DFT results

With HSE06, we obtain for a N interstitial in monoclinic HfO2 (P21/c, #14) (μ_tot(q = +1) = 0 μB, μ_tot(q = 0) = 1 μB, q = +1 in a metastable atomic configuration) a configuration coordinate displacement ΔQ for the +1/0 transition of 7.14 amu^½ Å and a largest atomic displacement between the +1 and 0 charge states of 0.95 Å.

Calculations on As substituting for Si in beta-Si3N4 (P63/m, #176) (μ_tot(q = 0) = 1 μB, μ_tot(q = -1) = 0 μB, q = -1 in a metastable atomic configuration) with HSE06 (remark: one charge is never the lowest (negative U)) yield a configuration coordinate displacement ΔQ for the 0/-1 transition of 3.50 amu^½ Å and a largest atomic displacement between the 0 and -1 charge states of 0.66 Å.

Calculations on interstitial Ta in diamond cubic Si (Fd-3m) (net spin 1 μB at charge 0 and 0 μB at charge -1) with DD-r2SCAN yield a configuration coordinate displacement ΔQ for the 0/-1 transition of 0.99 amu^½ Å and a largest atomic displacement between the 0 and -1 charge states of 0.06 Å.

With r2SCAN, we obtain for a Li interstitial in alpha-quartz SiO2 (total magnetization (μB): 1 for q = 0, 0 for q = -1) (remark: one charge is never the lowest (negative U)) a configuration coordinate displacement ΔQ for the 0/-1 transition of 11.45 amu^½ Å and a largest atomic displacement between the 0 and -1 charge states of 1.47 Å.

Calculations on O on C's site next to a vacancy of Si in 4H-SiC (P63mc) (on the hexagonal site of C and the quasi-cubic site of Si, net spin 1 μB at charge -1 and 0 μB at charge -2) with r2SCAN yield a configuration coordinate displacement ΔQ for the -1/-2 transition of 0.69 amu^½ Å and a largest atomic displacement between the -1 and -2 charge states of 0.07 Å.

With HISS, we obtain for interstitial F in wurtzite GaN (P63mc) (net spin 0 μB at charge +1 and 1 μB at charge 0) (remark: one charge is never the lowest (negative U)) a configuration coordinate displacement ΔQ for the +1/0 transition of 7.69 amu^½ Å and a largest atomic displacement between the +1 and 0 charge states of 1.58 Å.